Computed values

[r²SCAN] ordered CuSe0.5S0.5 (I-42d, no. 122): Im ε_inter at ħω = 0.5 eV = 28, Im ε_inter at ħω = 0.75 eV = 18, Im ε_inter at ħω = 1 eV = 5.8, Im ε_inter at ħω = 1.25 eV = 3.0, Im ε_inter at ħω = 1.5 eV = 1.7, Im ε_inter at ħω = 2 eV = 0.86
[r²SCAN] Sc6Pd5Ga intermetallic (Cmmm, no. 65): Im ε_inter at ħω = 3 eV = 6.0, Im ε_inter at ħω = 5 eV = 14
[r²SCAN] CaNi4In intermetallic (F-43m, no. 216): Im ε_inter at ħω = 0.5 eV = 71, Im ε_inter at ħω = 0.75 eV = 78, Im ε_inter at ħω = 1 eV = 51, Im ε_inter at ħω = 1.25 eV = 42, Im ε_inter at ħω = 1.5 eV = 33, Im ε_inter at ħω = 2 eV = 13
[r²SCAN] MgNiCu2 intermetallic (P4/mmm, no. 123): Im ε_inter at ħω = 3 eV = 9.3, Im ε_inter at ħω = 5 eV = 7.0
[r²SCAN] rhodium hydride (Rh3H8) (Pm-3m, no. 221): Im ε_inter at ħω = 3 eV = 5.3, Im ε_inter at ħω = 5 eV = 6.2
[r²SCAN] zirconium aluminum carbide (Zr3Al3C) (Fd-3m, no. 227): Im ε_inter at ħω = 3 eV = 20, Im ε_inter at ħω = 5 eV = 11
[r²SCAN] ScIrIn5 intermetallic (P4/mmm, no. 123): Im ε_inter at ħω = 0.5 eV = 37, Im ε_inter at ħω = 0.75 eV = 38, Im ε_inter at ħω = 1 eV = 33, Im ε_inter at ħω = 1.25 eV = 26, Im ε_inter at ħω = 1.5 eV = 25, Im ε_inter at ħω = 2 eV = 24
[r²SCAN] yttrium rhodium gallium germanide (Y3RhGa3Ge2) (P-62m, no. 189): Im ε_inter at ħω = 0.5 eV = 13, Im ε_inter at ħω = 0.75 eV = 11, Im ε_inter at ħω = 1 eV = 8.5, Im ε_inter at ħω = 1.25 eV = 18, Im ε_inter at ħω = 1.5 eV = 23, Im ε_inter at ħω = 2 eV = 20
[r²SCAN] LaCu3Zn2 intermetallic (Cmmm, no. 65): Im ε_inter at ħω = 0.5 eV = 96, Im ε_inter at ħω = 0.75 eV = 72, Im ε_inter at ħω = 1 eV = 48, Im ε_inter at ħω = 1.25 eV = 30, Im ε_inter at ħω = 1.5 eV = 23, Im ε_inter at ħω = 2 eV = 8.9
[r²SCAN] scandium nickel ruthenium boride (Sc2NiRu5B2) (P4/mbm, no. 127): Im ε_inter at ħω = 0.5 eV = 92, Im ε_inter at ħω = 0.75 eV = 54, Im ε_inter at ħω = 1 eV = 57, Im ε_inter at ħω = 1.25 eV = 48, Im ε_inter at ħω = 1.5 eV = 47, Im ε_inter at ħω = 2 eV = 19
[r²SCAN] yttrium ruthenium silicide (YRu4Si2) (P42/mnm, no. 136): Im ε_inter at ħω = 3 eV = 19, Im ε_inter at ħω = 5 eV = 7.2
[r²SCAN] ScB12 (scandium dodecaboride) (Fm-3m, no. 225): Im ε_inter at ħω = 3 eV = 11, Im ε_inter at ħω = 5 eV = 9.5